HSE06 run on Ca6CrN5 in P63/mcm, #193 finished: largest magnitude of the magnetisation integrated over one Cr-centred atomic sphere = 0.84 μ_B
HSE06 run on GaVF3 in Pm-3m, #221 finished: largest magnitude of the magnetisation integrated over one V-centred atomic sphere = 2.25 μ_B
HSE06 run on MnGeF4 in C2/c finished: largest magnitude of the magnetisation integrated over one Mn-centred atomic sphere = 4.24 μ_B
HSE06 run on Cs2KCuCl6 in Fm-3m finished: largest magnitude of the magnetisation integrated over one Cu-centred atomic sphere = 0.88 μ_B, largest magnitude of the magnetisation integrated over one Cl-centred atomic sphere = 0.15 μ_B
HSE06 run on FeCrIrO6 in P-31c, #163 finished: largest magnitude of the magnetisation integrated over one Fe-centred atomic sphere = 4.06 μ_B, largest magnitude of the magnetisation integrated over one Cr-centred atomic sphere = 2.33 μ_B, largest magnitude of the magnetisation integrated over one Ir-centred atomic sphere = 1.06 μ_B, largest magnitude of the magnetisation integrated over one O-centred atomic sphere = 0.10 μ_B
HSE06 run on Ba2AlUO6 in Fm-3m finished: largest magnitude of the magnetisation integrated over one U-centred atomic sphere = 0.88 μ_B
HSE06 run on Sr2Ca6Mn8O21 in P1, #1 finished: largest magnitude of the magnetisation integrated over one Mn-centred atomic sphere = 3.29 μ_B, largest magnitude of the magnetisation integrated over one O-centred atomic sphere = 0.12 μ_B
HSE06 run on CuMgP2O7 in P21/c, #14 finished: largest magnitude of the magnetisation integrated over one Cu-centred atomic sphere = 0.79 μ_B
HSE06 run on Ba2CeTaO6 in C2/m, #12 finished: largest magnitude of the magnetisation integrated over one Ce-centred atomic sphere = 0.93 μ_B
HSE06 run on RbTlNiBr6 in P312 finished: largest magnitude of the magnetisation integrated over one Ni-centred atomic sphere = 1.66 μ_B
HSE06 run on Tl2PbNiF6 in Pmmn, #59 finished: largest magnitude of the magnetisation integrated over one Ni-centred atomic sphere = 1.75 μ_B
HSE06 run on CoPdBr4 in C2/c, #15 finished: largest magnitude of the magnetisation integrated over one Co-centred atomic sphere = 2.66 μ_B
HSE06 run on AgMgZnF6 in C2/c, #15 finished: largest magnitude of the magnetisation integrated over one Ag-centred atomic sphere = 0.66 μ_B
HSE06 run on Li4MgCo3O8 in C2/m, #12 finished: largest magnitude of the magnetisation integrated over one Co-centred atomic sphere = 0.98 μ_B
HSE06 run on Tl3WF7 in R3m, #160 finished: largest magnitude of the magnetisation integrated over one W-centred atomic sphere = 0.96 μ_B
HSE06 run on Ba3ZnMo2O9 in C2 finished: largest magnitude of the magnetisation integrated over one Mo-centred atomic sphere = 0.46 μ_B